Simulation summary

Calculations on Sn3P4 (P-43m, cubic) with HISS yield a computed Eg (HISS) of 1.66 eV and an offset of the lowest direct gap above the band gap calculated with HISS of 0.05 eV.